| Formula | Space group | Case | Functional | Result |
|---|---|---|---|---|
| trigonal Hg<sub>6</sub>S<sub>3</sub>Se<sub>2</sub>Te | P31m, #157 | - | DFT (PBEsol) | lowest optical phonon at the zone centre (negative if imaginary) 20.23 cm⁻¹; mean lattice thermal conductivity at 300 K 0.536 W/(m K); lattice thermal conductivity across the c axis at 300 K 0.529 W/(m K); lattice thermal conductivity along the c axis at 300 K 0.549 W/(m K); mean lattice thermal conductivity at 300 K with a single isotope of each element 0.537 W/(m K) |
| trigonal NbPt<sub>2</sub>SSe<sub>5</sub> | P3m1, #156 | - | rVV10 | elastic constant C33 36.98 GPa; elastic constant C44 18.74 GPa; Poisson's ratio (Hill average) 0.257 |
| Te2SeSO8 | Cm | - | DD-r2SCANH | computed smallest direct gap 5.271 eV |
| rhombohedral AgBiO<sub>2</sub> (silver bismuth oxide) | R-3m, #166 | - | RPA@r2SCAN | energy relative to the C2/m structure 40.12 meV/atom |
| tetragonal HfTiSi (hafnium titanium silicide) | P4/nmm, #129 | uniaxial strain ∥ [110]: +2.4% | MACE-MPA-0 (machine-learned potential) | energy relative to the unstrained cell 7.387 meV/atom; uniaxial stress, positive in tension 5.646 GPa |
| BaPdBi2O6 | R3 | - | BEEF-vdW | energy of formation -1.31 eV per atom |
| tetragonal YTaAs (yttrium tantalum arsenide) | I4/mmm, #139 | - | MS-B86bl | energy of formation -0.86 eV per atom |
| monoclinic CaN<sub>2</sub>Cl<sub>2</sub> | C2/m, #12 | - | rVV10 | bulk modulus 11 GPa |
| monoclinic Cs<sub>2</sub>PbZn<sub>2</sub>Se<sub>3</sub>S | Cm, #8 | - | DFT (PBEsol) | lowest optical phonon at the zone centre (negative if imaginary) 38.71 cm⁻¹; mean electronic relative permittivity 6.459; long-wavelength refractive index (mean over directions) 2.541 |
| LuRu3B2 | P6/mmm | - | r2SCAN meta-GGA | energy of formation -0.51 eV per atom |
| rhombohedral In<sub>2</sub>GaAlSb<sub>4</sub> (indium gallium aluminum antimonide) | R3m, #160 | - | SevenNet-l3i5 (machine-learned potential) | energy of formation -0.12 eV per atom |
| orthorhombic TaNbNi<sub>6</sub> intermetallic | Cmmm, #65 | - | r2SCAN meta-GGA | density of states within about 0.4 eV of the Fermi level 0.449 states/eV per atom; shear modulus (Hill average) 99.61 GPa; Young's modulus (Hill average) 261.9 GPa; highest zone-centre vibration of the computed cell 264.0 cm⁻¹; energy of mixing from TaNi3 and NbNi3 in the I4/mmm structure 0.279 meV/atom; Poisson's ratio (Hill average) 0.315 |